First-principles data

4H-SiC, relaxed from P63mc / SevenNet-l3i5+D3(BJ) (machine-learned potential) / energy relative to the R3m structure: 1.22 meV/atom